## gaseous InF2Cl, name: chlorodifluoroindium
binary-encounter-Bethe (BEB) theory on G0W0 levels//ωB97X-D3(BJ) results
remark: not checked against measurements
electron-impact ionisation rate coefficient for Maxwellian electrons at kT = 2 eV: 7.1e-17 m³/s
electron-impact ionisation rate coefficient for Maxwellian electrons at kT = 3 eV: 8.8e-16 m³/s
electron-impact ionisation rate coefficient for Maxwellian electrons at kT = 5 eV: 7.7e-15 m³/s
electron-impact ionisation rate coefficient for Maxwellian electrons at kT = 10 eV: 4.9e-14 m³/s

## gaseous Rh(O2CH), name: (formato)rhodium
binary-encounter-Bethe (BEB) theory on G0W0 levels//ωB97X-D3(BJ) results
remark: not checked against measurements
electron-impact ionisation rate coefficient for Maxwellian electrons at kT = 2 eV: 4.7e-16 m³/s
electron-impact ionisation rate coefficient for Maxwellian electrons at kT = 3 eV: 3.4e-15 m³/s
electron-impact ionisation rate coefficient for Maxwellian electrons at kT = 5 eV: 1.9e-14 m³/s
electron-impact ionisation rate coefficient for Maxwellian electrons at kT = 10 eV: 9e-14 m³/s

## gaseous MoBr, name: molybdenum monobromide
binary-encounter-Bethe (BEB) theory on G0W0 levels//ωB97X-D3(BJ) results
remark: not checked against measurements
electron-impact ionisation rate coefficient for Maxwellian electrons at kT = 2 eV: 1e-15 m³/s
electron-impact ionisation rate coefficient for Maxwellian electrons at kT = 3 eV: 6e-15 m³/s
electron-impact ionisation rate coefficient for Maxwellian electrons at kT = 5 eV: 2.9e-14 m³/s
electron-impact ionisation rate coefficient for Maxwellian electrons at kT = 10 eV: 1.1e-13 m³/s

## gaseous GeHMe, name: hydrido(methyl)germanium
binary-encounter-Bethe (BEB) theory on G0W0 levels//ωB97X-D3(BJ) results
remark: not checked against measurements
electron-impact ionisation rate coefficient for Maxwellian electrons at kT = 2 eV: 4.5e-16 m³/s
electron-impact ionisation rate coefficient for Maxwellian electrons at kT = 3 eV: 2.9e-15 m³/s
electron-impact ionisation rate coefficient for Maxwellian electrons at kT = 5 eV: 1.6e-14 m³/s
electron-impact ionisation rate coefficient for Maxwellian electrons at kT = 10 eV: 6.8e-14 m³/s

## gaseous MgH(OEt), name: ethoxohydridomagnesium
binary-encounter-Bethe (BEB) theory on G0W0 levels//ωB97X-D3(BJ) results
remark: not checked against measurements
electron-impact ionisation rate coefficient for Maxwellian electrons at kT = 2 eV: 3.5e-16 m³/s
electron-impact ionisation rate coefficient for Maxwellian electrons at kT = 3 eV: 2.8e-15 m³/s
electron-impact ionisation rate coefficient for Maxwellian electrons at kT = 5 eV: 1.7e-14 m³/s
electron-impact ionisation rate coefficient for Maxwellian electrons at kT = 10 eV: 8.5e-14 m³/s

## gaseous Ru(EtCp)2, name: bis(ethylcyclopentadienyl)ruthenium
binary-encounter-Bethe (BEB) theory on G0W0 levels//ωB97X-D3(BJ) results
remark: not checked against measurements
electron-impact ionisation rate coefficient for Maxwellian electrons at kT = 2 eV: 2.7e-15 m³/s
electron-impact ionisation rate coefficient for Maxwellian electrons at kT = 3 eV: 1.5e-14 m³/s
electron-impact ionisation rate coefficient for Maxwellian electrons at kT = 5 eV: 7.8e-14 m³/s
electron-impact ionisation rate coefficient for Maxwellian electrons at kT = 10 eV: 3.4e-13 m³/s

## gaseous Ni(CO)3(NCMe), name: (acetonitrile)tricarbonylnickel
binary-encounter-Bethe (BEB) theory on G0W0 levels//ωB97X-D3(BJ) results
remark: not checked against measurements
electron-impact ionisation rate coefficient for Maxwellian electrons at kT = 2 eV: 8.2e-16 m³/s
electron-impact ionisation rate coefficient for Maxwellian electrons at kT = 3 eV: 4.5e-15 m³/s
electron-impact ionisation rate coefficient for Maxwellian electrons at kT = 5 eV: 2.4e-14 m³/s
electron-impact ionisation rate coefficient for Maxwellian electrons at kT = 10 eV: 1.2e-13 m³/s

## gaseous BCl(OH)2, name: chlorodihydroxyborane
binary-encounter-Bethe (BEB) theory on G0W0 levels//ωB97X-D3(BJ) results
remark: not checked against measurements
electron-impact ionisation rate coefficient for Maxwellian electrons at kT = 2 eV: 8.5e-17 m³/s
electron-impact ionisation rate coefficient for Maxwellian electrons at kT = 3 eV: 9.7e-16 m³/s
electron-impact ionisation rate coefficient for Maxwellian electrons at kT = 5 eV: 8.1e-15 m³/s
electron-impact ionisation rate coefficient for Maxwellian electrons at kT = 10 eV: 5e-14 m³/s

## gaseous MoCl4(OH), name: tetrachloro(hydroxo)molybdenum
binary-encounter-Bethe (BEB) theory on Hartree-Fock orbitals with an ωB97M-V threshold results
remark: not checked against measurements; its ionization threshold is unsure
electron-impact ionisation rate coefficient for Maxwellian electrons at kT = 2 eV: 2.4e-16 m³/s
electron-impact ionisation rate coefficient for Maxwellian electrons at kT = 3 eV: 2.4e-15 m³/s

## gaseous Si(CH2SiMe3)Cl3, name: trichloro(trimethylsilylmethyl)silane
binary-encounter-Bethe (BEB) theory on G0W0 levels//ωB97X-D3(BJ) results
remark: not checked against measurements
electron-impact ionisation rate coefficient for Maxwellian electrons at kT = 2 eV: 4.7e-16 m³/s
electron-impact ionisation rate coefficient for Maxwellian electrons at kT = 3 eV: 4.8e-15 m³/s
electron-impact ionisation rate coefficient for Maxwellian electrons at kT = 5 eV: 3.6e-14 m³/s
electron-impact ionisation rate coefficient for Maxwellian electrons at kT = 10 eV: 2e-13 m³/s

## gaseous InMe(NEt2), name: (diethylamido)(methyl)indium
binary-encounter-Bethe (BEB) theory on G0W0 levels//ωB97X-D3(BJ) results
remark: not checked against measurements
electron-impact ionisation rate coefficient for Maxwellian electrons at kT = 2 eV: 1.2e-15 m³/s
electron-impact ionisation rate coefficient for Maxwellian electrons at kT = 3 eV: 7e-15 m³/s
electron-impact ionisation rate coefficient for Maxwellian electrons at kT = 5 eV: 3.7e-14 m³/s
electron-impact ionisation rate coefficient for Maxwellian electrons at kT = 10 eV: 1.7e-13 m³/s

## gaseous Ge(NMe2), name: (dimethylamido)germanium
binary-encounter-Bethe (BEB) theory on G0W0 levels//ωB97X-D3(BJ) results
remark: not checked against measurements
electron-impact ionisation rate coefficient for Maxwellian electrons at kT = 2 eV: 1.3e-15 m³/s
electron-impact ionisation rate coefficient for Maxwellian electrons at kT = 3 eV: 6.1e-15 m³/s
electron-impact ionisation rate coefficient for Maxwellian electrons at kT = 5 eV: 2.7e-14 m³/s
electron-impact ionisation rate coefficient for Maxwellian electrons at kT = 10 eV: 1.1e-13 m³/s

## gaseous MnO2, name: manganese dioxide
binary-encounter-Bethe (BEB) theory on G0W0 levels//ωB97X-D3(BJ) results
remark: not checked against measurements
electron-impact ionisation rate coefficient for Maxwellian electrons at kT = 2 eV: 1e-16 m³/s
electron-impact ionisation rate coefficient for Maxwellian electrons at kT = 3 eV: 9.7e-16 m³/s
electron-impact ionisation rate coefficient for Maxwellian electrons at kT = 5 eV: 7.1e-15 m³/s
electron-impact ionisation rate coefficient for Maxwellian electrons at kT = 10 eV: 4e-14 m³/s

## gaseous IrCp(NCMe), name: (acetonitrile)(cyclopentadienyl)iridium
binary-encounter-Bethe (BEB) theory on Hartree-Fock orbitals with an ωB97M-V threshold results
remark: not checked against measurements
electron-impact ionisation rate coefficient for Maxwellian electrons at kT = 2 eV: 8.9e-16 m³/s
electron-impact ionisation rate coefficient for Maxwellian electrons at kT = 3 eV: 5.8e-15 m³/s
electron-impact ionisation rate coefficient for Maxwellian electrons at kT = 5 eV: 3.3e-14 m³/s
electron-impact ionisation rate coefficient for Maxwellian electrons at kT = 10 eV: 1.6e-13 m³/s

## gaseous C2F6, name: hexafluoroethane
binary-encounter-Bethe (BEB) theory on G0W0 levels//ωB97X-D3(BJ) results
remark: not checked against measurements
electron-impact ionisation rate coefficient for Maxwellian electrons at kT = 2 eV: 1.2e-17 m³/s
electron-impact ionisation rate coefficient for Maxwellian electrons at kT = 3 eV: 2.5e-16 m³/s
electron-impact ionisation rate coefficient for Maxwellian electrons at kT = 5 eV: 3.5e-15 m³/s
electron-impact ionisation rate coefficient for Maxwellian electrons at kT = 10 eV: 3.3e-14 m³/s

## gaseous Ru(chd)(CO), name: carbonyl(1,3-cyclohexadiene)ruthenium
binary-encounter-Bethe (BEB) theory on G0W0 levels//ωB97X-D3(BJ) results
remark: not checked against measurements
electron-impact ionisation rate coefficient for Maxwellian electrons at kT = 2 eV: 1.6e-15 m³/s
electron-impact ionisation rate coefficient for Maxwellian electrons at kT = 3 eV: 9.2e-15 m³/s
electron-impact ionisation rate coefficient for Maxwellian electrons at kT = 5 eV: 4.7e-14 m³/s
electron-impact ionisation rate coefficient for Maxwellian electrons at kT = 10 eV: 2.1e-13 m³/s

## gaseous SbCl2(NEtMe), name: dichloro(ethylmethylamido)antimony
binary-encounter-Bethe (BEB) theory on G0W0 levels//ωB97X-D3(BJ) results
remark: not checked against measurements
electron-impact ionisation rate coefficient for Maxwellian electrons at kT = 2 eV: 5.9e-16 m³/s
electron-impact ionisation rate coefficient for Maxwellian electrons at kT = 3 eV: 4.8e-15 m³/s
electron-impact ionisation rate coefficient for Maxwellian electrons at kT = 5 eV: 3.2e-14 m³/s
electron-impact ionisation rate coefficient for Maxwellian electrons at kT = 10 eV: 1.6e-13 m³/s

## gaseous CuCl(OH2), name: aquachlorocopper
binary-encounter-Bethe (BEB) theory on G0W0 levels//ωB97X-D3(BJ) results
remark: not checked against measurements
electron-impact ionisation rate coefficient for Maxwellian electrons at kT = 2 eV: 3.4e-16 m³/s
electron-impact ionisation rate coefficient for Maxwellian electrons at kT = 3 eV: 2.4e-15 m³/s
electron-impact ionisation rate coefficient for Maxwellian electrons at kT = 5 eV: 1.3e-14 m³/s
electron-impact ionisation rate coefficient for Maxwellian electrons at kT = 10 eV: 6.3e-14 m³/s

## gaseous Pt(MeCp)Me2(NH2), name: amidodimethyl(methylcyclopentadienyl)platinum
binary-encounter-Bethe (BEB) theory on Hartree-Fock orbitals with an ωB97M-V threshold results
remark: not checked against measurements
electron-impact ionisation rate coefficient for Maxwellian electrons at kT = 2 eV: 1.1e-15 m³/s
electron-impact ionisation rate coefficient for Maxwellian electrons at kT = 3 eV: 7.1e-15 m³/s
electron-impact ionisation rate coefficient for Maxwellian electrons at kT = 5 eV: 4e-14 m³/s
electron-impact ionisation rate coefficient for Maxwellian electrons at kT = 10 eV: 1.9e-13 m³/s

## gaseous BClBr, name: bromochloroboron
binary-encounter-Bethe (BEB) theory on G0W0 levels//ωB97X-D3(BJ) results
remark: not checked against measurements
electron-impact ionisation rate coefficient for Maxwellian electrons at kT = 2 eV: 2.8e-16 m³/s
electron-impact ionisation rate coefficient for Maxwellian electrons at kT = 3 eV: 2.2e-15 m³/s
electron-impact ionisation rate coefficient for Maxwellian electrons at kT = 5 eV: 1.4e-14 m³/s
electron-impact ionisation rate coefficient for Maxwellian electrons at kT = 10 eV: 7e-14 m³/s

## gaseous RuI(CO)4, name: tetracarbonyliodoruthenium
binary-encounter-Bethe (BEB) theory on G0W0 levels//ωB97X-D3(BJ) results
remark: not checked against measurements
electron-impact ionisation rate coefficient for Maxwellian electrons at kT = 2 eV: 1.1e-15 m³/s
electron-impact ionisation rate coefficient for Maxwellian electrons at kT = 3 eV: 6.9e-15 m³/s
electron-impact ionisation rate coefficient for Maxwellian electrons at kT = 5 eV: 3.6e-14 m³/s
electron-impact ionisation rate coefficient for Maxwellian electrons at kT = 10 eV: 1.7e-13 m³/s

## gaseous SeOBr, name: bromooxoselenium
binary-encounter-Bethe (BEB) theory on G0W0 levels//ωB97X-D3(BJ) results
remark: not checked against measurements
electron-impact ionisation rate coefficient for Maxwellian electrons at kT = 2 eV: 2.5e-16 m³/s
electron-impact ionisation rate coefficient for Maxwellian electrons at kT = 3 eV: 2.1e-15 m³/s
electron-impact ionisation rate coefficient for Maxwellian electrons at kT = 5 eV: 1.4e-14 m³/s
electron-impact ionisation rate coefficient for Maxwellian electrons at kT = 10 eV: 6.9e-14 m³/s

## gaseous Et2S2, name: diethyl disulfide
binary-encounter-Bethe (BEB) theory on G0W0 levels//ωB97X-D3(BJ) results
remark: not checked against measurements
electron-impact ionisation rate coefficient for Maxwellian electrons at kT = 2 eV: 7.3e-16 m³/s
electron-impact ionisation rate coefficient for Maxwellian electrons at kT = 3 eV: 5.2e-15 m³/s
electron-impact ionisation rate coefficient for Maxwellian electrons at kT = 5 eV: 3.1e-14 m³/s
electron-impact ionisation rate coefficient for Maxwellian electrons at kT = 10 eV: 1.5e-13 m³/s

## gaseous SnH2(C2H4), name: (ethylene)dihydridotin
binary-encounter-Bethe (BEB) theory on G0W0 levels//ωB97X-D3(BJ) results
remark: not checked against measurements
electron-impact ionisation rate coefficient for Maxwellian electrons at kT = 2 eV: 8.9e-16 m³/s
electron-impact ionisation rate coefficient for Maxwellian electrons at kT = 3 eV: 5.2e-15 m³/s
electron-impact ionisation rate coefficient for Maxwellian electrons at kT = 5 eV: 2.5e-14 m³/s
electron-impact ionisation rate coefficient for Maxwellian electrons at kT = 10 eV: 1e-13 m³/s

## gaseous BMe2(StBu), name: (tert-butanethiolato)dimethylborane
binary-encounter-Bethe (BEB) theory on G0W0 levels//ωB97X-D3(BJ) results
remark: not checked against measurements
electron-impact ionisation rate coefficient for Maxwellian electrons at kT = 2 eV: 5.7e-16 m³/s
electron-impact ionisation rate coefficient for Maxwellian electrons at kT = 3 eV: 4.8e-15 m³/s
electron-impact ionisation rate coefficient for Maxwellian electrons at kT = 5 eV: 3.2e-14 m³/s
electron-impact ionisation rate coefficient for Maxwellian electrons at kT = 10 eV: 1.7e-13 m³/s

## gaseous RhH3, name: rhodium trihydride
binary-encounter-Bethe (BEB) theory on Hartree-Fock orbitals with an ωB97M-V threshold results
remark: not checked against measurements
electron-impact ionisation rate coefficient for Maxwellian electrons at kT = 2 eV: 3e-16 m³/s
electron-impact ionisation rate coefficient for Maxwellian electrons at kT = 3 eV: 2.2e-15 m³/s

## gaseous Fe(PF3), name: (trifluorophosphine)iron
binary-encounter-Bethe (BEB) theory on Hartree-Fock orbitals with an ωB97M-V threshold results
remark: not checked against measurements; a ground state's spin is unsure
electron-impact ionisation rate coefficient for Maxwellian electrons at kT = 2 eV: 1.2e-15 m³/s
electron-impact ionisation rate coefficient for Maxwellian electrons at kT = 3 eV: 5e-15 m³/s

## gaseous Si(vinyl)3, name: trivinylsilicon
binary-encounter-Bethe (BEB) theory on G0W0 levels//ωB97X-D3(BJ) results
remark: not checked against measurements
electron-impact ionisation rate coefficient for Maxwellian electrons at kT = 2 eV: 1.1e-15 m³/s
electron-impact ionisation rate coefficient for Maxwellian electrons at kT = 3 eV: 6.2e-15 m³/s
electron-impact ionisation rate coefficient for Maxwellian electrons at kT = 5 eV: 3.3e-14 m³/s
electron-impact ionisation rate coefficient for Maxwellian electrons at kT = 10 eV: 1.5e-13 m³/s

## gaseous BBr3, name: boron tribromide
binary-encounter-Bethe (BEB) theory on G0W0 levels//ωB97X-D3(BJ) results
remark: not checked against measurements
electron-impact ionisation rate coefficient for Maxwellian electrons at kT = 2 eV: 3.8e-16 m³/s
electron-impact ionisation rate coefficient for Maxwellian electrons at kT = 3 eV: 3.3e-15 m³/s
electron-impact ionisation rate coefficient for Maxwellian electrons at kT = 5 eV: 2.2e-14 m³/s
electron-impact ionisation rate coefficient for Maxwellian electrons at kT = 10 eV: 1.1e-13 m³/s

## gaseous MnCp(CO)2(CNMe), name: dicarbonyl(cyclopentadienyl)(methyl isocyanide)manganese
binary-encounter-Bethe (BEB) theory on Hartree-Fock orbitals with an ωB97M-V threshold results
remark: not checked against measurements; its ionization threshold is unsure
electron-impact ionisation rate coefficient for Maxwellian electrons at kT = 2 eV: 1e-15 m³/s
electron-impact ionisation rate coefficient for Maxwellian electrons at kT = 3 eV: 5.8e-15 m³/s
electron-impact ionisation rate coefficient for Maxwellian electrons at kT = 5 eV: 3.2e-14 m³/s
electron-impact ionisation rate coefficient for Maxwellian electrons at kT = 10 eV: 1.6e-13 m³/s

## gaseous SeEtCl, name: chloro(ethyl)selenium
binary-encounter-Bethe (BEB) theory on G0W0 levels//ωB97X-D3(BJ) results
remark: not checked against measurements
electron-impact ionisation rate coefficient for Maxwellian electrons at kT = 2 eV: 5e-16 m³/s
electron-impact ionisation rate coefficient for Maxwellian electrons at kT = 3 eV: 3.6e-15 m³/s
electron-impact ionisation rate coefficient for Maxwellian electrons at kT = 5 eV: 2.2e-14 m³/s
electron-impact ionisation rate coefficient for Maxwellian electrons at kT = 10 eV: 1.1e-13 m³/s

## gaseous Rh(chd), name: (1,3-cyclohexadiene)rhodium
binary-encounter-Bethe (BEB) theory on G0W0 levels//ωB97X-D3(BJ) results
remark: not checked against measurements
electron-impact ionisation rate coefficient for Maxwellian electrons at kT = 2 eV: 2.6e-15 m³/s
electron-impact ionisation rate coefficient for Maxwellian electrons at kT = 3 eV: 1.3e-14 m³/s
electron-impact ionisation rate coefficient for Maxwellian electrons at kT = 5 eV: 5.5e-14 m³/s
electron-impact ionisation rate coefficient for Maxwellian electrons at kT = 10 eV: 2.2e-13 m³/s